{"compound": "(101̄0) Zr₆GeSb₂ surface", "space_group": "P6̄2m", "system": "13.0 Å film", "method": "GGA-PBEsol", "work function Φ [eV]": 3.80}
{"compound": "MgZr₂", "system": "film with its surfaces parallel to the (101̄1) planes, about 14 Å thick, with Ca for the outermost Mg", "method": "GGA-PBEsol", "work function Φ [eV]": 3.42}